{"compound": "tetragonal ordered Hf0.5Zr1.5Hg", "space_group": "P4mm", "system": "on the lattice of HfZr3Pt2", "method": "hybrid DFT (HSE06)", "remark": "without LO-TO splitting", "maximum zone-center phonon frequency (no LO-TO splitting) [1/cm]": 249}
{"compound": "tetragonal ordered CuIn0.5Al0.5Te2", "space_group": "I-4", "method": "PET-OMat-S+D3(BJ) (machine-learned potential)", "lowest optical phonon frequency at Γ (imaginary shown as negative) [1/cm]": 44.72, "average lattice thermal conductivity at 300 K [W/(m·K)]": 6.276, "phonon thermal conductivity perpendicular to the c-axis at 300 K [W/(m·K)]": 6.557, "lattice thermal conductivity κL along c at 300 K [W/(m·K)]": 5.713, "average lattice thermal conductivity of the isotopically pure crystal at 300 K [W/(m·K)]": 6.367}
{"compound": "trigonal ordered Ge0.125Si0.875", "space_group": "P3m1", "method": "PET-OMAD-S (machine-learned potential)", "average lattice thermal conductivity at 300 K [W/(m·K)]": 50.88, "phonon thermal conductivity perpendicular to the c-axis at 300 K [W/(m·K)]": 59.60, "lattice thermal conductivity κL along c at 300 K [W/(m·K)]": 33.44, "average lattice thermal conductivity of the isotopically pure crystal at 300 K [W/(m·K)]": 55.66}
{"compound": "Ga2Te5", "space_group": "I4/m", "method": "PET-MAD-S 1.6+D3(BJ) (machine-learned potential)", "V/N [A^3/atom]": 31.1}
{"compound": "trigonal ScSnIO6", "space_group": "P312", "system": "+2.4% biaxial strain in the (0001) plane", "method": "TASK", "calculated minimum direct band gap [eV]": 1.783}
{"compound": "cubic Ca4Au", "space_group": "Pm-3m", "method": "SCAN", "average DOS within approximately ±0.2 eV of the Fermi level [states/eV per atom]": 1.002}
{"compound": "tetragonal RbMgTlF4", "space_group": "I4mm", "method": "DFT (r2SCAN)", "E_f [eV per atom]": -3.06}
{"compound": "Nb2MoIr", "space_group": "Fm-3m", "method": "AM05", "average DOS within approximately ±0.2 eV of the Fermi level [states/eV per atom]": 0.843, "Fermi velocity averaged over the Fermi surface [10⁵ m/s]": 4.064}
{"compound": "SrGdO4", "space_group": "Cm", "system": "on the lattice of SrLaO4", "method": "TM", "remark": "doubtful: the cells may be in different spin or electronic states, so their differences needn't come from the stated change", "average DOS within approximately ±0.2 eV of the Fermi level [states/eV per atom]": 0.426}
{"compound": "monoclinic Al2Ge2O7", "space_group": "C2/m", "method": "hybrid DFT (HSE06)", "calculated minimum direct band gap [eV]": 5.747}
{"compound": "V6Mo3MnCr2", "space_group": "Cmmm", "method": "vdW-DF-C09", "average DOS within approximately ±0.4 eV of the Fermi level [states/eV per atom]": 0.756}
{"compound": "hexagonal MgAlB4", "space_group": "P6/mmm", "system": "1 + 1 superlattice", "method": "optB88-vdW", "average DOS within approximately ±0.4 eV of the Fermi level [states/eV per atom]": 0.108}
{"compound": "Mo3S2SeTe3", "space_group": "Cm", "system": "at 4 GPa", "method": "rVV10", "remark": "without LO-TO splitting", "maximum zone-center phonon frequency (no LO-TO splitting) [1/cm]": 390}
{"compound": "orthorhombic Au2HgTe2", "space_group": "Pmmn", "method": "PET-OMat-S (machine-learned potential)", "V/N [A^3/atom]": 26.4}
{"compound": "rhombohedral ordered Hg0.8Zn0.2Se", "space_group": "R3m", "method": "DFT (PBEsol)", "remark": "without LO-TO splitting", "maximum zone-center phonon frequency (no LO-TO splitting) [1/cm]": 214}
{"compound": "monoclinic ordered ZnS0.5Se0.25Te0.25", "space_group": "Pm", "method": "DFT (PBEsol)", "bulk elastic modulus [GPa]": 66}
{"compound": "rhombohedral Nb2NiAl3", "space_group": "R-3m", "method": "hybrid DFT (HSE06)", "calculated electronic band gap [eV]": 0.00}
{"compound": "MgCd3SeTe3", "space_group": "Amm2", "method": "DFT (r2SCAN)", "E_f [eV per atom]": -0.73}
{"compound": "tetragonal YPdAlSi2", "space_group": "I-4m2", "method": "DFT (LDA)", "average DOS within approximately ±0.2 eV of the Fermi level [states/eV per atom]": 0.311}
{"compound": "trigonal Sc3YAl2N6", "space_group": "P-3m1", "method": "PET-OMAD-S (machine-learned potential)", "bulk elastic modulus [GPa]": 203}
{"compound": "cubic IrAg7", "space_group": "Fm-3m", "system": "+3% biaxial strain in the (001) plane, other dimensions held", "method": "CHGNet 0.3.0 (machine-learned potential)", "lowest optical phonon frequency at Γ (imaginary shown as negative) [1/cm]": 39.97}
{"compound": "tetragonal ZnGaN2", "space_group": "P-4m2", "method": "BEEF-vdW", "calculated electronic band gap [eV]": 0.00}
{"compound": "B1 YSe", "method": "DFT (PBEsol)", "average DOS within approximately ±0.4 eV of the Fermi level [states/eV per atom]": 0.445, "frequency of the highest optical mode at Γ in the computed cell [1/cm]": 213.4}
{"compound": "Ta2TiMo3", "space_group": "P4/mmm", "method": "hybrid DFT (HSE06)", "remark": "doubtful: it includes the strain energy of another functional's geometry", "E_f [eV per atom]": -0.10}